Calculated properties

formula; system; theory; remark; C_Q(⁶⁷Zn) [MHz]
amorphous InGaZnO4 of low density (5.53 g/cm³); Zn atom (bonded to 4 O at 1.89 to 2.03 Å), defect-free, quenched sample 3; LAK on r²SCAN geometries; "such values missed their lab check; a learned potential made the glass"; -20.0